{"formula": "hexagonal Ti5Si3", "sg": "#193", "case": "interstitial Cl (Cl_i) diffusion", "xc": "PBEsol on rescaled r²SCAN geometries", "remark": "not checked against measurements", "migration barrier for diffusion along [001] (without zero-point energy) [eV]": 2.93, "migration barrier for diffusion along [001] (with zero-point energy from r2SCAN) [eV]": 2.92}